## MnCo6Al5 in Cmmm
r2SCAN results
energy of the cheapest swap of two unlike atoms: 0.10 eV

## Ga6Ge5 in R-3c, elements: metals
r2SCAN results
energy of the cheapest swap of two unlike atoms: 0.37 eV

## Pr4CuS3 in I4/mmm
r2SCAN results
remark: another defect is cheaper
energy of the cheapest swap of two unlike atoms: 6.69 eV

## Sr3Ga2P4 in C2/c
r2SCAN results
energy of the cheapest swap of two unlike atoms: 3.36 eV